Calculated properties

Crystal & Symmetry & Case & Method & Remark & Result \\
\hline
bare Si0.5Ge0.5(100), with buckled dimers (p(2×2)) & - & surface Si atom (bonded to 3 Ge, and to O of the adsorbate; 0.6 Å below the adsorbate-free surface's top heavy atom) beside intact adsorbed CO2, coverage 0.82 per nm² & r2SCAN on r2SCAN+rVV10 geometries & one random arrangement of the alloy & ground-state q$_{Bader}$(Si) 0.96 e; Bader charge on Si in the core-hole state, including the charge of the hole 0.27 e \\
F-terminated amorphous SiO$_2$ (4.1 F nm⁻²) & - & surface Si atom (bonded to F and 3 O, and to N of the adsorbate; 1.4 Å below the adsorbate-free surface's top heavy atom) beside intact adsorbed 1,2,4-triazole, adsorption density 0.69 nm⁻² & r2SCAN on r2SCAN+rVV10 geometries & one small patch, and a learned potential made the glass; the surface is metastable, as it has a lower form & ground-state q$_{Bader}$(Si) 3.25 e; Bader charge on Si in the core-hole state, including the charge of the hole 3.46 e \\
bare β-Si3N4(10-10) & - & surface Si atom (bonded to 3 N, and to O of the adsorbate; 0.2 Å above the adsorbate-free surface's top heavy atom) beside intact adsorbed MeOH, coverage 0.76 per nm² & r2SCAN on r2SCAN+rVV10 geometries & - & ground-state q$_{Bader}$(Si) 3.10 e; Bader charge on Si in the core-hole state, including the charge of the hole 3.13 e \\
4H-CSi & P6$_3$mc & Se$_{C}$, 4H structure, charge state 0, at the carbon site coordinated by 4 silicon atoms at 1.88 to 1.90 Å & DFT (r2SCAN) & - & avg. Bader charge (3 Si sites, 2.2 Å from defect center) 2.68 e; net Bader charge of one silicon atom located 2.5 Å from the centre of the defect 1.98 e; avg. Bader charge (3 C sites, 3.0 Å from defect center) -2.79 e; avg. Bader charge (5 C sites, 3.1 Å from defect center) -2.74 e; avg. Bader charge (4 C sites, 3.2 Å from defect center) -2.74 e \\